We ran OFR2 on the Ta-Ti compound TaTi₃ [I4/mmm, No. 139] and found that its average volume per atom is 17.2 Å³ per atom.
When In2TeS [Ima2] (+2.4% biaxial strain in the (001) plane) is calculated with PET-OMat-S (machine-learned potential), the average volume per atom is 31.7 Å³ per atom.
When ordered Mg₀.₆Hg₀.₄S₀.₂Te₀.₈ [R3m, No. 160] (uniaxial strain ε = +2% along [11̄00]) is calculated with WC, the average volume per atom is 32.3 Å³ per atom.
When AsF₅Fr₂O [I4mm, No. 107] (at a pressure of 3 GPa) is calculated with HSE06, the average volume per atom is 19.7 Å³ per atom.